According to GFN1-xTB (tight binding), Ag3 Br4 Cu1 (space group R-3m, rhombohedral) has a volume of 23.7 Å³/atom.